Calculated properties

crystal & space group & method & formation enthalpy [eV per atom] \\
\hline
trigonal TaW$_3$S$_7$Se & P3m1 & rev-vdW-DF2 & -0.96 \\